First-principles data

| Compound | Case | Functional | Remark | Vertical -1→0 transition level above the VBM of monoclinic HfO$_2$ [eV] | E(q = 0, geometry of q = -1) − E(q = 0, relaxed geometry) [eV] | ΔQ (0/-1) [amu^½ Å] |
|---|---|---|---|---|---|---|
| O vacancy near the interface of monoclinic HfO$_2$ with its (001) face on amorphous SiO$_2$ | 0.8 Å into monoclinic HfO$_2$ from interface 2, site bonded to 2 Hf | HSE | one site in one model; this method missed its lab check | 4.30 | 1.12 | 4.2 |